Compound, Symmetry, System, Functional, Result
Ge3Si4C3, Cm, "+1.5% biaxial strain in the (100) plane, other dimensions held", r2SCAN, "density of states within about 0.2 eV of the Fermi level 0.082 states/eV per atom; energy relative to the unstrained cell 5.504 meV/atom; mean in-plane stress, positive in tension 3.964 GPa"
Sn₂SeSO₁₀, C2, external pressure of 1.5 GPa, PBEsol, volume 13.5 Å³/atom
GaS (gallium monosulfide), R-3m, external pressure of 2 GPa, HSE06+D3, electron effective mass 0.45 m_e
ordered Si₀.₅Sn₀.₅, P-4m2, -, r2SCAN, density of states within about 0.2 eV of the Fermi level 0.030 states/eV per atom; shear modulus (Hill average) 39.58 GPa; Young's modulus (Hill average) 98.19 GPa; elastic constant C11 120.7 GPa; elastic constant C12 24.48 GPa; elastic constant C13 42.82 GPa